First-principles data

Si₃N₄ on polar Al₀.₂₅Ga₀.₇₅N surfaces, model's only Al atom bonded to three N and one H in the Al0.25Ga0.75N in a stack by PBEsol on HSE06 geometries (remark: atoms' shifts narrowly missed their lab check; one small model of the interface; the frozen core made Al's shifts 12% off in test molecules) -> initial-state Al 2p binding-energy shift (relative to the mean line inside the Al0.25Ga0.75N) -0.23 eV
Ti₃AlC(001)/a-HfO₂/Ti₃AlC(001) stack, model's only Al atom bonded to eight Ti in the electrode in a stack by PBEsol on r²SCAN geometries (remark: atoms' shifts narrowly missed their lab check; one small model of the interface; the stack's own moments are left out; the frozen core made Al's shifts 12% off in test molecules) -> initial-state Al 2p CLS vs. the electrode-interior average -0.18 eV
Al₂O₃ on (0001) 4H-SiC, model's only Al atom bonded to four O and one C in the amorphous Al2O3 in a stack by PBEsol on HSE06 geometries (remark: atoms' shifts narrowly missed their lab check; one small model of the interface; the frozen core made Al's shifts 12% off in test molecules) -> Al 2p ΔBE (initial state) vs. the a-Al₂O₃ interior average -0.05 eV